monoclinic Ge4 O16 Si2 Sn1 Zr1 (Cm, monoclinic) | SevenNet-0 (machine-learned potential) | volume 10.0 Å³ per atom